DFT results

Compound & Space group & Case & Method & Result \\
\hline
Mo4Ta & I4/mmm & point defect W_Mo (8-fold site), substituted fraction x = 1/20 & r²SCAN & cell length a 3.173 Å; length of lattice vector c 15.95 Å; ⟨d⟩ from the doped site to its 8 NNs 2.741 Å; relative change in mean atomic volume 0.056 % \\
Cr5B6 & Cmmm & Fe substituting for Cr (site 2 of 3), 1 in 20 & PBEsol & cell length a 2.913 Å; unit-cell parameter b 20.67 Å; length of lattice vector c 2.885 Å; ⟨d⟩ from the doped site to its 7 NNs 2.128 Å; relative change in mean atomic volume -0.096 % \\
Zn2Hg3BeTe6 & Cm & - & r²SCAN & cell length a 16.37 Å; unit-cell parameter b 4.398 Å; length of lattice vector c 10.66 Å \\
InRhLa4 & C2/c & - & r²SCAN & cell length a 9.028 Å; unit-cell parameter b 14.62 Å; length of lattice vector c 6.260 Å \\
GaNaSi & P-3m1 & point defect Mg_Na, substituted fraction x = 1/18 & r²SCAN & cell length a 4.087 Å; length of lattice vector c 9.304 Å; ⟨d⟩ from the doped site to its 12 NNs 3.253 Å; relative change in mean atomic volume -1.014 % \\
Si6C & I-4m2 & Ge substituting for Si (site 4 of 7), 4.17% Ge & r²SCAN & cell length a 3.634 Å; length of lattice vector c 35.98 Å; ⟨d⟩ from the doped site to its 4 NNs 2.333 Å; relative change in mean atomic volume 0.337 % \\
Ga3In4Ba & P4/mmm & - & r²SCAN & cell length a 4.976 Å; length of lattice vector c 8.296 Å \\
Ir7Nb & Fm-3m & point defect Ni_Ir (next to 12 Ir), substituted fraction x = 1/28 & r²SCAN & cell length a 7.730 Å; ⟨d⟩ from the doped site to its 12 NNs 2.739 Å; relative change in mean atomic volume -0.562 % \\
Ag3TeSe3Br & R3m & point defect Bi_Se, substituted fraction x = 1/12 & HSE06 & cell length a 8.231 Å; length of lattice vector c 12.11 Å; ⟨d⟩ from the doped site to its 4 NNs 2.881 Å; relative change in mean atomic volume 1.572 % \\
Ga2In5As3Sb4 & Cm & - & r²SCAN & cell length a 7.655 Å; unit-cell parameter b 4.420 Å; length of lattice vector c 25.44 Å \\
Ga2TiMg & P4/mmm & - & r²SCAN & cell length a 4.080 Å; length of lattice vector c 3.887 Å \\
Al6MoNb & C2/m & point defect Ta_Nb, substituted fraction x = 1/4 & r²SCAN & cell length a 9.221 Å; unit-cell parameter b 3.885 Å; length of lattice vector c 7.503 Å; ⟨d⟩ from the doped site to its 12 NNs 2.809 Å; relative change in mean atomic volume -0.068 % \\
Ti2CaO4 & Cmcm & point defect Cd_Ti, substituted fraction x = 1/12 & r²SCAN & cell length a 3.082 Å; unit-cell parameter b 9.783 Å; length of lattice vector c 10.10 Å; ⟨d⟩ from the doped site to its 6 NNs 2.232 Å; relative change in mean atomic volume 1.814 % \\
CuSb & P2_1/m & - & PBEsol & cell length a 3.815 Å; unit-cell parameter b 3.929 Å; length of lattice vector c 5.225 Å; D_calc 8.430 g/cm3; mean nearest-neighbour (NN) spacing 2.617 Å; average distance from Cu to its 9 nearest neighbors 2.744 Å \\
Sn2NiLa6 & Fm-3m & - & r²SCAN & cell length a 10.38 Å; D_calc 6.700 g/cm3; mean nearest-neighbour (NN) spacing 2.884 Å; closest atom–atom distance 2.659 Å \\
AlCsTe2 & I4/mcm & - & HSE06 & cell length a 9.238 Å; length of lattice vector c 7.154 Å; D_calc 4.516 g/cm3; mean nearest-neighbour (NN) spacing 2.886 Å; closest atom–atom distance 2.655 Å \\
NbW3S2Se6 & Imm2 & - & r2SCAN+D3(BJ) & cell length a 3.307 Å; unit-cell parameter b 25.54 Å; length of lattice vector c 5.730 Å \\
Ag3NO3Se & R3c & point defect P_N, substituted fraction x = 1/4 & r²SCAN & cell length a 8.537 Å; length of lattice vector c 11.77 Å; mean distance between the dopant and the closest atom 2.290 Å; relative change in mean atomic volume 3.679 % \\
AlGa5AsSb5 & Pm & - & r²SCAN & cell length a 7.426 Å; unit-cell parameter b 4.293 Å; length of lattice vector c 10.50 Å \\
Cd3MgSSe3 & Pm & point defect In_Cd (site 1 of 3), dopant: In, 16.7% & r²SCAN & cell length a 7.018 Å; unit-cell parameter b 4.291 Å; length of lattice vector c 7.413 Å; ⟨d⟩ from the doped site to its 4 NNs 2.710 Å; relative change in mean atomic volume 2.196 % \\
Au2Pd7Ta3 & I4/mmm & - & r²SCAN & cell length a 3.938 Å; length of lattice vector c 24.13 Å \\
CuInGe2O6 & R3 & Cd substituting for Cu, 1 in 4 & r²SCAN & cell length a 5.205 Å; length of lattice vector c 13.28 Å; ⟨d⟩ from the doped site to its 3 NNs 2.181 Å; relative change in mean atomic volume 2.546 % \\
ZrNbGa & I4/mmm & Al substituting for Ga, 1 in 10 & r²SCAN & cell length a 3.859 Å; length of lattice vector c 15.26 Å; ⟨d⟩ from the doped site to its 9 NNs 2.833 Å; relative change in mean atomic volume 0.292 % \\
CsCl-type iron monosilicide & - & point defect Os_Fe, dopant: Os, 12.5% & r²SCAN & cell length a 2.762 Å; ⟨d⟩ from the doped site to its 8 NNs 2.437 Å; relative change in mean atomic volume 3.913 % \\
GeSi6C & R3m & point defect P_Ge, substituted fraction x = 1/4 & r²SCAN & cell length a 3.727 Å; length of lattice vector c 36.12 Å; ⟨d⟩ from the doped site to its 4 NNs 2.064 Å; relative change in mean atomic volume -0.217 % \\
Ga6Ni2Co & P-3m1 & - & r²SCAN & cell length a 3.992 Å; length of lattice vector c 9.639 Å \\
MgAu5Cu4 & P4/mmm & - & r²SCAN & cell length a 3.203 Å; length of lattice vector c 14.69 Å; D_calc 13.92 g/cm3; mean nearest-neighbour (NN) spacing 2.687 Å; closest atom–atom distance 2.666 Å \\
calcium titanate & R-3 & point defect N_O, substituted fraction x = 1/24 & HSE06 & cell length a 5.275 Å; length of lattice vector c 15.10 Å; mean distance between the dopant and the closest atom 1.977 Å; relative change in mean atomic volume 0.682 % \\
AlIn3Se6 & Cm & - & r2SCAN+D3(BJ) & cell length a 6.875 Å; unit-cell parameter b 3.922 Å; length of lattice vector c 19.30 Å \\
Al6PSb5 & Pmm2 & - & r²SCAN & cell length a 4.287 Å; unit-cell parameter b 12.89 Å; length of lattice vector c 6.042 Å; D_calc 3.986 g/cm3; mean nearest-neighbour (NN) spacing 2.575 Å; average distance from Al to its 4 nearest neighbors 2.627 Å \\
CuCNS & P6_3mc & point defect Rh_Cu, dopant: Rh, 5.56% & r²SCAN & cell length a 3.781 Å; length of lattice vector c 10.97 Å; mean distance between the dopant and the closest atom 2.072 Å; relative change in mean atomic volume 0.088 % \\
Sr2CaMoO6 & P21/c & Mg substituting for Ca, 1 in 4 & r²SCAN & cell length a 5.730 Å; unit-cell parameter b 5.791 Å; length of lattice vector c 9.914 Å; ⟨d⟩ from the doped site to its 6 NNs 2.152 Å; relative change in mean atomic volume -2.457 % \\